HSE06 gives Ge on Hf's site in HfSiO4 (space group I41/amd) (net spin 1 μB at charge -1 and 0 μB at charge -2) (remark: one charge is never the lowest (negative U)) a mass-weighted displacement ΔQ between charge states -1 and -2 of 3.13 amu^½ Å and a maximum ionic displacement between the -1 and -2 charge states of 0.24 Å.
r²SCAN gives a magnesium–hydrogen defect pair (Mg_Al–H_i) in wurtzite AlN (space group P6_3mc, #186) (spin-polarized, total moment 1 μB at charge state -1 and 0 μB at charge state -2) (remark: one charge is never the lowest (negative U); the pair isn't bound at some charges) a mass-weighted displacement ΔQ between charge states -1 and -2 of 1.46 amu^½ Å and a maximum ionic displacement between the -1 and -2 charge states of 0.29 Å.
HISS gives a silver-for-silicon substitution (AgSi) in zincblende Si0.5Ge0.5 (atomically ordered alloy, net magnetization 1 μB/cell (q = 0), 2 μB/cell (q = -1)) (remark: the spin is unsure) a mass-weighted displacement ΔQ between charge states 0 and -1 of 1.96 amu^½ Å and a maximum ionic displacement between the 0 and -1 charge states of 0.10 Å.
HSE06 gives a carbon-for-oxygen substitution (CO) in MgO (space group Fm-3m, #225) (spin-polarized, total moment 3 μB at charge state +1 and 2 μB at charge state 0) a mass-weighted displacement ΔQ between charge states +1 and 0 of 1.40 amu^½ Å and a maximum ionic displacement between the +1 and 0 charge states of 0.09 Å.
r²SCAN predicts that C on O's site next to P on Si's site in alpha-quartz SiO2 (space group P3221) (net spin 1 μB at charge +2 and 2 μB at charge +1, in a metastable form at charge +1) (remark: one charge is never the lowest (negative U); it has rearranged away from the named sites; the pair isn't bound at some charges) has a mass-weighted displacement ΔQ between charge states +2 and +1 of 9.41 amu^½ Å and a maximum ionic displacement between the +2 and +1 charge states of 0.69 Å.
HISS gives a boron vacancy (VB) in c-BN (spin-polarized, total moment 2 μB at charge state -1 and 1 μB at charge state -2) a mass-weighted displacement ΔQ between charge states -1 and -2 of 0.89 amu^½ Å and a maximum ionic displacement between the -1 and -2 charge states of 0.08 Å.
DD-r2SCAN predicts that an aluminum–zinc defect pair (AlSi–ZnSi) in diamond cubic Si (spin-polarized, total moment 1 μB at charge state 0 and 0 μB at charge state -1) (remark: depends on the cell's size) has a mass-weighted displacement ΔQ between charge states 0 and -1 of 0.71 amu^½ Å and a maximum ionic displacement between the 0 and -1 charge states of 0.04 Å.
r²SCAN gives a tungsten–vacancy defect pair (WHf–VO) in monoclinic HfO2 (3-coordinate O site, mean O–Hf bond length 2.08 Å, spin-only moments 2 μB (charge -2) and 1 μB (charge -3)) (remark: the spin is unsure) a mass-weighted displacement ΔQ between charge states -2 and -3 of 2.25 amu^½ Å and a maximum ionic displacement between the -2 and -3 charge states of 0.08 Å.
HISS gives a boron–carbon defect pair (BSi–CSi) in beta-Si3N4 (μ_tot(q = +1) = 2 μB, μ_tot(q = 0) = 1 μB, q = 0 in a metastable atomic configuration) a mass-weighted displacement ΔQ between charge states +1 and 0 of 1.45 amu^½ Å and a maximum ionic displacement between the +1 and 0 charge states of 0.19 Å.
HISS predicts that a sulfur-for-oxygen substitution (SO) in ordered Hf0.5Zr0.5O2 (space group Pc, #7) (O site, 2 Hf + 2 Zr neighbours at a mean 2.19 Å, net moment 1 μB at charge +5 and 0 μB at charge +4, metastable form at charge +5) (remark: it has rearranged away from the named sites; one charge is never the lowest (negative U); an unsure charge correction; a lower structure may be missing) has a mass-weighted displacement ΔQ between charge states +5 and +4 of 2.95 amu^½ Å and a maximum ionic displacement between the +5 and +4 charge states of 0.19 Å.
HISS gives an arsenic–vacancy defect pair (AsN–VN) in hexagonal GaN (spin-polarized, total moment 1 μB at charge state +2 and 0 μB at charge state +1) (remark: one charge is never the lowest (negative U)) a mass-weighted displacement ΔQ between charge states +2 and +1 of 3.29 amu^½ Å and a maximum ionic displacement between the +2 and +1 charge states of 0.24 Å.
HSE06 gives a fluorine-for-arsenic substitution (FAs) in zincblende GaAs (spin-polarized, total moment 1 μB at charge state +1 and 0 μB at charge state 0) (remark: one charge is never the lowest (negative U); it has rearranged away from the named sites) a mass-weighted displacement ΔQ between charge states +1 and 0 of 10.36 amu^½ Å and a maximum ionic displacement between the +1 and 0 charge states of 0.88 Å.
HISS gives a carbon-for-oxygen substitution (CO) in corundum (Al2O3) (μ_tot(q = -1) = 1 μB, μ_tot(q = -2) = 0 μB, q = -2 in a metastable atomic configuration) a mass-weighted displacement ΔQ between charge states -1 and -2 of 1.32 amu^½ Å and a maximum ionic displacement between the -1 and -2 charge states of 0.11 Å.
HSE06 predicts that a substitutional chlorine impurity (ClC) in C (space group Fd-3m, #227) (spin-polarized, total moment 2 μB at charge state -1 and 1 μB at charge state -2) has a mass-weighted displacement ΔQ between charge states -1 and -2 of 0.53 amu^½ Å and a maximum ionic displacement between the -1 and -2 charge states of 0.07 Å.